DFT results

Bi₃TiAl₂O₉ [P4/mmm] by PBEsol (remark: doubtful) -> DOS near EF (about ±0.4 eV) 0.181 states/eV per atom
WTiMo₂Te₈ [Pmm2], +1.5% uniaxial strain along [100], other dimensions held by r2SCAN -> DOS near EF (about ±0.4 eV) 0.378 states/eV per atom
Ba₂LaCu₃O₆ [P4/mmm], on the lattice of Ba2LaAg3O6 by PBEsol (remark: doubtful) -> DOS near EF (about ±0.4 eV) 0.327 states/eV per atom, spin polarisation near the Fermi level -31.11 %
TaAsO [P2₁/c] by r2SCAN -> DOS near EF (about ±0.4 eV) 0.338 states/eV per atom
CrFeNi₂P₂ [P6̄2m] by PBEsol -> DOS near EF (about ±0.4 eV) 0.806 states/eV per atom, spin polarisation near the Fermi level -21.29 %, highest spin moment of any atom 1.674 μ_B
ZrCSi₂Te₈ [P3m1] by rev-vdW-DF2 -> DOS near EF (about ±0.4 eV) 0.658 states/eV per atom
HfZr₆TiN₈ [P2/m], +1.5% uniaxial strain along [010] by PBEsol -> DOS near EF (about ±0.4 eV) 0.335 states/eV per atom, elastic strain energy 2.835 meV per atom, uniaxial stress (+ tensile, − compressive) 5.349 GPa
ThB₁₂ [Fm3̄m], at 10 GPa by PBEsol -> DOS near EF (about ±0.4 eV) 0.125 states/eV per atom
Li₉Ge₄ [P6₃/mmc], -1.2% uniaxial strain along [0001] by PBE -> DOS near EF (about ±0.4 eV) 0.200 states/eV per atom, elastic strain energy 0.799 meV per atom, uniaxial stress (+ tensile, − compressive) -1.442 GPa
Nb2SSe3 [P-6m2] by PBE+D3(BJ) (remark: doubtful) -> DOS near EF (about ±0.4 eV) 0.713 states/eV per atom
NbWTi₂O₈ [Immm], +1.5% uniaxial strain along [100] by r2SCAN -> DOS near EF (about ±0.4 eV) 0.535 states/eV per atom, elastic strain energy 2.144 meV per atom, uniaxial stress (+ tensile, − compressive) 3.976 GPa
KCo₂Mg₉ [P6/mmm] by LAK -> DOS near EF (about ±0.4 eV) 0.574 states/eV per atom, spin polarisation near the Fermi level -21.07 %, highest spin moment of any atom 1.552 μ_B
Be4HfTi3Si4 [P2/m] by PBEsol -> DOS near EF (about ±0.4 eV) 0.275 states/eV per atom
WMo₂ReSe₈ [Pmm2] by GFN1-xTB (tight binding) (remark: doubtful: it relaxed to a cell whose proportions differ from the given one's by over 8%) -> DOS near EF (about ±0.4 eV) 0.245 states/eV per atom, Voigt–Reuss–Hill shear modulus 22.50 GPa, isotropic Young's modulus in the Voigt–Reuss–Hill (VRH) scheme 57.68 GPa
In₃NAsSb [P3m1] by LDA -> DOS near EF (about ±0.4 eV) 0.159 states/eV per atom
FeAs [P6₃/mmc] by PBEsol -> DOS near EF (about ±0.4 eV) 0.951 states/eV per atom, spin polarisation near the Fermi level -33.47 %, highest spin moment of any atom 0.887 μ_B; vs experimental value: FeAs (MnP type): ordered moment = 0.5 μB (for Fe, helical magnetic structure)